First-principles data

According to DFT (r2SCAN), an O atom (bonded to 1 In and 2 Ga; 3.64 Å from the defect) at interstitial H (charge -1; as H on metal; nearest metals Ga at 1.6 Å, Ga at 2.9 Å, In at 3.4 Å, In at 3.4 Å and Ga at 3.5 Å) in amorphous In-Ga oxide (In:Ga = 1:5) (remark: not checked against measurements; a learned potential made the glass; usually not the lowest form at this charge; without the cell's charged background, about 0.2 eV higher per unit of positive charge; with the core hole its sign may differ) has an initial-state contribution to the O 1s binding energy shift from the average over O atoms in the defect-free film of 0.25 eV and a ΔEB(O 1s, initial state) with respect to the same site in the defect-free cell of 0.05 eV.
According to hybrid DFT (HSE06), a Na–vacancy defect pair (Na_Mg–Vac_Mg) in MgO (magnesium monoxide) (space group Fm-3m, no. 225) (charge +1, spin 2, about C2v symmetry, nucleus: O with 5 Mg at 2.12 to 2.23 Å, 2.91 Å from the atom with the most spin, mean of 2 alike) has a ¹⁷O A_iso of -11.2 MHz, an electron–nuclear dipolar coupling constant T for ¹⁷O (A∥ = A_iso + 2T) of -28.0 MHz, a CQ(¹⁷O) of -14.1 MHz, a quadrupolar asymmetry parameter ηQ of 0.03, a Voronoi spin population of the atom of 0.758 electrons and a Ns↑ − Ns↓ in the atom's PAW sphere of 0.011 electrons.
According to DFT (r2SCAN), a vacancy of Al in zinc-blende AlAs (space group F-43m) (net spin 2 μB at charge +1 and 3 μB at charge 0, in a metastable form at charge +1) (remark: the same atoms are lower as another defect; may be a broken-symmetry spin state; the spin is unsure; one charge would lose its carrier to a band; such barriers missed their lab check, and real ones can be far lower) has an Eb,p (classical, CC diagram, q = 0 before capture) of 0.13 eV.
According to DFT (r2SCAN), In at the Σ5 (001) twist GB in bcc Mo (0.99 nm² per solute atom) (remark: only its sign was checked against measurements) has a Rice-Wang strengthening energy per solute atom (positive = strengthening, negative = embrittling), solute left at its as-cleaved site of -1.43 eV and a change in work of separation per unit area (solute left in its as-cleaved position) of -0.23 J m-2.
According to harmonic transition-state theory on RPBE//rev-vdW-DF2, the splitting of surface-bound Nb(CH3)3Cl2 into adsorbed Nb(CH2)(CH3)2Cl2 and one hydrogen adatom on the silicon-terminated (10-12) face of NbSi2 precovered with 7.8 chlorine atoms per square nanometer (slab area 1.53 × 10⁻¹⁴ cm² per cell) (remark: the surface itself rearranges; an adsorbed state may be short-lived; the layer has a lower arrangement that the search missed; the layer rearranges into a higher form than its reference, and a lower one may exist; may be too fast, as any rise to the separated fragments isn't counted; the reactant is unbound in this method, so this means little) has a decadic logarithm of the forward rate coefficient in s⁻¹ at 200 °C of -36.3, a decadic logarithm of the forward rate coefficient in s⁻¹ at 300 °C of -28.7 and a decadic logarithm of the forward rate coefficient in s⁻¹ at 400 °C of -23.3.
According to BEEF-vdW on rev-vdW-DF2 geometries, an ordered monolayer of the phosphonic acid C11H26NO3P (R-PO(OH)2 → RPO3H* + ½ H2, R = 11-aminoundecyl) on bare W(110) (3.54 molecules per nm², 1 per cell) (remark: this kind of calculation missed its lab check; such changes were mostly too negative) has a work function shift relative to the uncoated surface of -2.57 eV.
According to RPBE, diffusion of the interstitial H along the coincidence interface of C54 TiSi2(001) with Ti-terminated TiN(111) (7:19 commensurate surface cells, twist angle 4.2°, in-plane strains of -3.1% and -3.6% in TiN, axes chosen so that a < b < c) (remark: the same calculation in r2SCAN missed its lab check; an idealized interface; the host has moments that may be an artifact; not relaxed in its magnetic state; the interface was relaxed in a higher electronic state) has a barrier height for diffusive migration along [110] of 1.13 eV, an activation energy for in-plane migration normal to [110] of 1.13 eV, an excess migration barrier over bulk for the easiest direction of 0.75 eV and a migration barrier in the easiest direction minus the bulk's, plus the segregation energy of -0.26 eV.
At the DFT (r2SCAN) level, interstitial Ar in Ni2Si (space group Pnma) (another low site, Ar takes a site of Si and pushes that atom out, Ar next to 10 Ni and 1 Si, host Si/Ni displaced off the lattice sites, 0.21 Å from the nearest ideal Si site) (remark: not checked against measurements; the whole cell distorts with the interstitial, so it may depend much on the cell's size; the small cell strains the interstitial, raising its energy) shows a relative energy above the r2SCAN most stable site (Ar next to 9 Ni and 1 Si, host Si/Ni displaced off the lattice sites), without zero-point energy of 0.03 eV.
At the r2SCAN ΔSCF level, the O atom (of those within 4 Å) whose 1s level changes most at an O vacancy (charge +2) in In-Zn-O in the amorphous phase (In:Zn at. ratio 5:1) (remark: not checked against measurements; a learned potential made the glass; some sites aren't minima in HSE06; some sites include a lasting rearrangement of the glass) shows an O 1s binding energy shift scatter (1σ, 34 sites) of 0.37 eV.
According to DFT-PBEsol, the band of the Al-N stretch of NH2 bonded to Al and Hf (one mode per cell) at the reacting site after the step N-H* + Hf(NMe2)4 → N-Hf(NMe2)3* + HNMe2 on NH2/H-terminated AlN(10-10) (one NH2 on each surface Al, one H on each surface N) (computational cell 0.9 nm² in area) (remark: the product may have lower forms) has an average length of the stretching bonds of 1.882 angstrom.
According to r2SCAN on HSE06 geometries, an Y–O defect pair (Y_Al–O_i) in alpha-aluminum(III) oxide (charge -1, spin 1/2, about C1 symmetry, nucleus: O with 4 Al at 1.85 to 1.98 Å, 2.23 Å from the atom with the most spin) (remark: this charge is never the stable one) has a CQ(¹⁷O) of 2.02 MHz and a Voronoi spin population of the atom of 0.037 electrons.
At the DFT-PBEsol level, substitutional Ru on Si sites at the Σ11 (113)[1-10] symmetric tilt grain boundary of fluorite-type NiSi2 (0.72 nm² per solute atom) (remark: not checked against measurements) shows a segregation energy at the most stable site, relative to a substitutional site in bulk NiSi2 (negative = favorable segregation) of -0.72 eV.
According to optB88-vdW//rev-vdW-DF2, CHCCHCO(ads) → CHCCH(ads) + CO(ads) on Rh(100) (remark: not checked against measurements) has a reaction energy at infinite separation of the adsorbed species of -0.62 eV.
At the DFT (r2SCAN) level, cleavage on the (001) plane of PdSi (space group Pnma) (MnP-type structure, axes b < a < c, cut between atomic planes 0.89 Å apart, with Si outermost on both sides) shows a tensile stress across the cleavage plane when rigidly opened by 0.15 Å of 13.5 GPa, a tensile stress across the cleavage plane when rigidly opened by 0.3 Å of 20.6 GPa, a tensile stress across the cleavage plane when rigidly opened by 0.45 Å of 23.6 GPa, a tensile stress across the cleavage plane when rigidly opened by 0.55 Å of 24.1 GPa, a tensile stress across the cleavage plane when rigidly opened by 0.6 Å of 23.9 GPa and a tensile stress across the cleavage plane when rigidly opened by 0.8 Å of 22.1 GPa.
At the r2SCAN+rVV10 level, β-Si3N4(0001) with 6.0 OH and 6.0 NH per nm², after replacing 2.0 OH per nm² by Br (periodic surface cell, 1.50 nm² in area) (remark: from a provisional projection; the starting surface has a lower form) shows a pre-modification mean ICOHP of the back bonds to N that survive, at surface Si that becomes bonded to 1 added Br of -8.18 eV and a bond-averaged ICOHP for intact back bonds from surface Si with 1 added Br to neighboring N, after modification of -8.13 eV.
At the r2SCAN on HSE06 geometries level, a F–W defect pair (F_O–W_Hf) in ordered Hf0.5Zr0.5O2 (space group Pc, no. 7) (polar orthorhombic phase, Hf and Zr in alternate (001) planes, charge -1, spin 1, on the O site with 2 Hf and 1 Zr at a mean 2.11 Å, about C1 symmetry, nucleus: W with 5 O at 2.05 to 2.25 Å, 1 F at 2.32 Å and 1 Zr at 2.81 Å, part of the defect and with the most spin) (remark: transition-metal guests' couplings missed their lab check; the orbital term is left out, and may be large; the isotropic part lacks core polarization; in a test radical the isotropic part was over 25% off the all-electron value) shows an anisotropic ¹⁸³W hyperfine coupling constant b (A∥ = a + 2b) of 6.51 MHz.
According to hybrid DFT (HSE06), interstitial Mg in CaF2 (space group Fm-3m) (in the lowest form on its migration path) (remark: a rival form or path lies close; not checked against measurements) has an Ω_rel for q = +2 with EF at the valence-band maximum of 18.9 Å^3 and a relaxation volume (charge state +2, electron reservoir at the CBM) of 43.2 Å^3.
At the harmonic transition-state theory on rev-vdW-DF2 level, the reaction TiI4* + Si* → TiI3* + SiI* on Si/Ti-terminated C54-TiSi2(131) (axes a < b < c) (remark: this method missed its lab check on barriers; a lower path, on which other bonds change too, may exist) shows a log10 of the forward rate constant in s⁻¹ at 200 °C, per site at unit coverages of -3.6, a log10 of the forward rate constant in s⁻¹ at 300 °C, per site at unit coverages of -0.8, a log10 of the forward rate constant in s⁻¹ at 400 °C, per site at unit coverages of 1.2 and a log10 of the reverse rate constant in s⁻¹ at 300 °C, per site at unit coverages of -1.6.
At the r2SCAN with semicore states level, an O atom (bonded to 1 In and 2 Ga at 1.81 to 2.10 Å) in In-Ga-O in the amorphous phase (In:Ga at. ratio 1:1) (pristine, quenched model 6) (remark: such values missed their lab check; a learned potential made the glass) shows a nuclear quadrupole coupling constant C_Q of ¹⁷O of 5.14 MHz.
According to DFT (r2SCAN), CdTe:N (F-43m, N_N = 4.5×10²⁰ cm⁻³, 3.12% of Te sites) (r2SCAN+rVV10-optimized lattice of the undoped material, ordered uncharged dopants) (remark: the same calculation in HSE06 missed its lab check) has a change in m_opt with SOC relative to without SOC (undoped host, RBA, matched hole density) of 8 %.
According to LAK on r2SCAN geometries, an O atom (bonded to 3 In and 1 Ga at 1.97 to 2.20 Å) in amorphous In-Ga oxide (In:Ga = 3:1) (defect-free, quenched sample 5) (remark: such values missed their lab check; a learned potential made the glass) has a nuclear quadrupole coupling constant C_Q of ¹⁷O of 1.43 MHz.
According to ωB97X-D3(BJ), the bimolecular oxidative-addition reaction between CoH(PF3)3(g) and NH3(g) producing CoH2(NH2)(PF3)3(g) has a Hirshfeld atomic charge on cobalt in reactant 1 of -0.18 e, a second reactant's reacting N–H bond length of 1.01 angstrom, a Mayer bond order (MBO) of the reactive N–H bond in the second reactant of 1.00 and a Hirshfeld partial charge on the N atom of the second reactant of -0.33 e.
At the hybrid DFT (HSE06) level, Be on C's site next to a vacancy of C in C (space group Fd-3m) (net spin 1 μB at charge +1 and 0 μB at charge 0) (remark: such values missed their lab check) shows an energy released on relaxing charge state +1 from the equilibrium geometry of charge state 0 to its own of 0.16 eV, a Huang–Rhys factor S for relaxation in charge state +1 from the geometry of charge state 0 of 2.6, an effective phonon frequency ħΩ for charge state +1 in the +1/0 configuration coordinate diagram of 64 meV, an energy released on relaxing charge state 0 from the equilibrium geometry of charge state +1 to its own of 0.17 eV, a Huang–Rhys factor S for relaxation in charge state 0 from the geometry of charge state +1 of 2.6 and an effective phonon frequency ħΩ for charge state 0 in the +1/0 configuration coordinate diagram of 68 meV.
At the hybrid DFT (HSE06) level, a C–Y defect pair (C_O–Y_Hf) in monoclinic hafnium(IV) oxide (space group P21/c, no. 14) (charge +2, spin 1/2, on the O site with 3 Hf at a mean 2.08 Å, about C1 symmetry, nucleus: Hf with 7 O at 2.09 to 2.20 Å, 2.92 Å from the atom with the most spin) shows a Voronoi spin population of the atom of 0.010 electrons, a Ns↑ − Ns↓ in the atom's PAW sphere of 0.001 electrons, a p-projected spin magnetization within the atom's PAW sphere of 0.001 electrons and a d-orbital spin population in the atom's PAW sphere of 0.008 electrons.